| formula | space group | case | method | remark | result |
|---|---|---|---|---|---|
| Sr<sub>2</sub>CuPd<sub>3</sub>P<sub>4</sub> | P-4m2 | -1.5% biaxial strain in the (001) plane | revTPSS | doubtful | density of electronic states g(E) within roughly 0.2 eV on either side of the Fermi level 0.329 states/eV per atom |
| ZrWSnS<sub>6</sub> | P3m1 | - | LDA | - | density of electronic states g(E) within roughly 0.2 eV on either side of the Fermi level 0.228 states/eV per atom |
| In<sub>7</sub>Te | Fm-3m | +1.6% uniaxial strain along [111] | PBEsol | doubtful: the k-mesh, or the interpolation on it, may be too coarse | density of electronic states g(E) within roughly 0.2 eV on either side of the Fermi level 0.385 states/eV per atom; ΔE vs. the undeformed cell 1.393 meV per atom; uniaxial stress (tension positive) 0.991 GPa |
| Ce<sub>2</sub>CuRuSi<sub>2</sub> | P-4m2 | +0.75% biaxial strain in the (001) plane | r2SCAN | - | density of electronic states g(E) within roughly 0.2 eV on either side of the Fermi level 1.312 states/eV per atom; electron spin polarization in an energy window around E<sub>F</sub> 52.59 %; maximum spin magnetic moment on a single atom 0.950 Bohr magnetons |
| CaAl<sub>2</sub>Sb | P4/mmm | on the lattice of CaIn2Sb | LDA | - | density of electronic states g(E) within roughly 0.2 eV on either side of the Fermi level 0.486 states/eV per atom |
| Hf<sub>3</sub>S<sub>2</sub>Se<sub>2</sub>Te<sub>2</sub> | P3m1 | - | LDA | - | density of electronic states g(E) within roughly 0.2 eV on either side of the Fermi level 0.236 states/eV per atom |
| Hf2Pt3 | Cmcm | - | r2SCAN | - | density of electronic states g(E) within roughly 0.2 eV on either side of the Fermi level 0.434 states/eV per atom |
| A15 Nb<sub>3</sub>Ir | - | -2.4% biaxial strain in the (111) plane | rMS-RPBEl | - | density of electronic states g(E) within roughly 0.2 eV on either side of the Fermi level 0.650 states/eV per atom; ΔE vs. the undeformed cell 22.30 meV per atom; mean in-plane stress σ<sub>∥</sub> (positive = tensile) -8.799 GPa |
| TaPt<sub>6</sub>Sn | P4/mmm | on the lattice of TaPt6Ga | LAK | - | density of electronic states g(E) within roughly 0.2 eV on either side of the Fermi level 0.438 states/eV per atom |
| BaZn3Si | P4/nmm | - | PBEsol+SOC | - | density of electronic states g(E) within roughly 0.2 eV on either side of the Fermi level 0.454 states/eV per atom |
| La<sub>3</sub>In<sub>4</sub>Ge<sub>2</sub> | C2/m | - | PBEsol | - | density of electronic states g(E) within roughly 0.2 eV on either side of the Fermi level 0.405 states/eV per atom |
| Sc<sub>5</sub>CoGa<sub>4</sub> | P4/mmm | - | PBEsol+SOC | - | density of electronic states g(E) within roughly 0.2 eV on either side of the Fermi level 0.436 states/eV per atom; maximum spin magnetic moment on a single atom 0.784 Bohr magnetons; maximum absolute m<sub>orb</sub> over all atomic sites 0.037 Bohr magnetons |
| NbMoO<sub>5</sub> | Amm2 | at 2 GPa | r2SCAN | - | density of electronic states g(E) within roughly 0.2 eV on either side of the Fermi level 0.142 states/eV per atom; electron spin polarization in an energy window around E<sub>F</sub> 56.91 %; maximum spin magnetic moment on a single atom 0.801 Bohr magnetons |
| ordered Mg<sub>0.4</sub>Hg<sub>0.4</sub>Zn<sub>0.2</sub>Te | R3m | - | r2SCAN | - | density of electronic states g(E) within roughly 0.2 eV on either side of the Fermi level 0.417 states/eV per atom |
| ordered Ge<sub>2.5</sub>Si<sub>0.5</sub>C<sub>2</sub> | Imm2 | at 9 GPa | GFN1-xTB (tight binding) | - | density of electronic states g(E) within roughly 0.2 eV on either side of the Fermi level 0.131 states/eV per atom |
| SnGe4C | Cm | -1.5% uniaxial strain along [001] | LAK | - | density of electronic states g(E) within roughly 0.2 eV on either side of the Fermi level 0.082 states/eV per atom |
| AuAg<sub>4</sub>In | Cmmm | - | r2SCAN | - | density of electronic states g(E) within roughly 0.2 eV on either side of the Fermi level 0.271 states/eV per atom; shear modulus (VRH average) 27.02 GPa; Young's modulus (Voigt–Reuss–Hill average) 74.53 GPa; Poisson's ratio (Voigt–Reuss–Hill average) 0.379; isotropic aggregate V<sub>P</sub> 3.486 km/s; shear sound speed (polycrystalline) 1.538 km/s |
| PdCu<sub>4</sub>Ag | F-43m | - | WC | - | density of electronic states g(E) within roughly 0.2 eV on either side of the Fermi level 0.408 states/eV per atom |
| CeNi<sub>2</sub>P<sub>2</sub> | I4/mmm | +1.6% biaxial strain in the (100) plane | r2SCAN | doubtful: the average over energy may be far from the value at the Fermi level itself, and can even change the other way | density of electronic states g(E) within roughly 0.2 eV on either side of the Fermi level 0.996 states/eV per atom |
| KScRu2O6 | P4/mmm | - | r2SCAN | - | density of electronic states g(E) within roughly 0.2 eV on either side of the Fermi level 0.510 states/eV per atom |
| Ru<sub>4</sub>Rh<sub>3</sub>Co | Pm | -0.8% biaxial strain in the (001) plane | r2SCAN | - | density of electronic states g(E) within roughly 0.2 eV on either side of the Fermi level 0.954 states/eV per atom; electron spin polarization in an energy window around E<sub>F</sub> 6.11 %; maximum spin magnetic moment on a single atom 1.973 Bohr magnetons |
| ordered Hf<sub>0.2</sub>Ti<sub>0.8</sub>N | I4/mmm | +2.25% uniaxial strain along [110] | PBEsol | - | density of electronic states g(E) within roughly 0.2 eV on either side of the Fermi level 0.416 states/eV per atom; ΔE vs. the undeformed cell 8.249 meV per atom; uniaxial stress (tension positive) 11.36 GPa |
| PtS | P6<sub>3</sub>mc | - | rSCAN | - | density of electronic states g(E) within roughly 0.2 eV on either side of the Fermi level 0.749 states/eV per atom; mean Fermi velocity ⟨v<sub>F</sub>⟩ 4.393 10⁵ m/s |
| CrRh | Pm-3m | - | PBEsol | - | density of electronic states g(E) within roughly 0.2 eV on either side of the Fermi level 1.210 states/eV per atom; mean Fermi velocity ⟨v<sub>F</sub>⟩ 2.866 10⁵ m/s; electron spin polarization in an energy window around E<sub>F</sub> 80.87 %; shear modulus (VRH average) 57.12 GPa; Young's modulus (Voigt–Reuss–Hill average) 157.5 GPa; maximum spin magnetic moment on a single atom 2.350 Bohr magnetons |
| Si<sub>5</sub>C<sub>3</sub> | P-4m2 | - | r2SCAN | doubtful: the k-mesh, or the interpolation on it, may be too coarse | density of electronic states g(E) within roughly 0.2 eV on either side of the Fermi level 0.204 states/eV per atom |
| ordered NiZr<sub>0.5</sub>Ti<sub>0.5</sub> | C2/m | at 5 GPa | LDA | - | density of electronic states g(E) within roughly 0.2 eV on either side of the Fermi level 0.650 states/eV per atom |
| RuCo<sub>6</sub>Ag<sub>3</sub> | P3m1 | - | r2SCAN | - | density of electronic states g(E) within roughly 0.2 eV on either side of the Fermi level 0.707 states/eV per atom; electron spin polarization in an energy window around E<sub>F</sub> -38.42 %; maximum spin magnetic moment on a single atom 1.931 Bohr magnetons |
| RuCuAl<sub>3</sub> | I4mm | - | HSE06 | - | density of electronic states g(E) within roughly 0.2 eV on either side of the Fermi level 0.171 states/eV per atom |
| A15 Nb3Al | Pm-3n | at 4.5 GPa | MS1 | - | density of electronic states g(E) within roughly 0.2 eV on either side of the Fermi level 1.435 states/eV per atom |
| BaNiPdP<sub>4</sub> | I-4m2 | -1.5% uniaxial strain along [100], other dimensions held | MS0 | - | density of electronic states g(E) within roughly 0.2 eV on either side of the Fermi level 0.330 states/eV per atom |
| WNi<sub>5</sub>Al<sub>4</sub> | P4/mmm | +3% biaxial strain in the (001) plane, other dimensions held | v2-sregTM | - | density of electronic states g(E) within roughly 0.2 eV on either side of the Fermi level 0.633 states/eV per atom |
| MoPt<sub>2</sub> | Immm | at 4 GPa | rev-vdW-DF2 | - | density of electronic states g(E) within roughly 0.2 eV on either side of the Fermi level 0.604 states/eV per atom; mean Fermi velocity ⟨v<sub>F</sub>⟩ 5.425 10⁵ m/s |